| Formula | Space group | Theory | Result |
|---|---|---|---|
| Li$_{5}$AlS$_{4}$ | No. 11 | r2SCAN | stiffness coefficient c$_{11}$ 67.5 GPa; stiffness coefficient c$_{12}$ 14.6 GPa; stiffness coefficient c$_{13}$ 14.1 GPa; stiffness coefficient c$_{22}$ 74.5 GPa; stiffness coefficient c$_{23}$ 32.3 GPa; stiffness coefficient c$_{33}$ 69.3 GPa |
| MgRh$_{2}$Zn | No. 123 | r2SCAN | stiffness coefficient c$_{11}$ 270 GPa; stiffness coefficient c$_{12}$ 83.9 GPa; stiffness coefficient c$_{13}$ 125 GPa; stiffness coefficient c$_{33}$ 225 GPa; stiffness coefficient c$_{44}$ 95.4 GPa; stiffness coefficient c$_{66}$ 52.6 GPa |
| BaPtTaO$_{6}$ | No. 149 | r2SCAN | stiffness coefficient c$_{11}$ 179 GPa; stiffness coefficient c$_{12}$ 101 GPa; stiffness coefficient c$_{13}$ 61.4 GPa; stiffness coefficient c$_{33}$ 101 GPa; stiffness coefficient c$_{44}$ 29.0 GPa; stiffness coefficient c$_{15}$ -18.6 GPa |
| WO$_{3}$ | No. 57 | r2SCAN | stiffness coefficient c$_{44}$ 73.4 GPa; stiffness coefficient c$_{55}$ 66.2 GPa; stiffness coefficient c$_{66}$ 56.4 GPa |
| Mn$_{2}$V$_{3}$Sb(PO$_{4}$)$_{6}$ | No. 1 | r2SCAN+U | stiffness coefficient c$_{11}$ 204 GPa; stiffness coefficient c$_{12}$ 101 GPa; stiffness coefficient c$_{13}$ 106 GPa; stiffness coefficient c$_{22}$ 236 GPa; stiffness coefficient c$_{23}$ 106 GPa; stiffness coefficient c$_{33}$ 209 GPa |
| Sr$_{2}$DyMoO$_{6}$ | No. 14 | r2SCAN+U | stiffness coefficient c$_{46}$ -2.5 GPa |
| CuZnRhF$_{6}$ | No. 102 | r2SCAN | stiffness coefficient c$_{11}$ 118 GPa; stiffness coefficient c$_{12}$ 99.5 GPa; stiffness coefficient c$_{13}$ 101 GPa; stiffness coefficient c$_{33}$ 180 GPa; stiffness coefficient c$_{44}$ 23.8 GPa; stiffness coefficient c$_{66}$ 65.7 GPa |
| SrLaGaGe | No. 38 | r2SCAN | stiffness coefficient c$_{44}$ 26.7 GPa; stiffness coefficient c$_{55}$ 25.4 GPa; stiffness coefficient c$_{66}$ 50.6 GPa |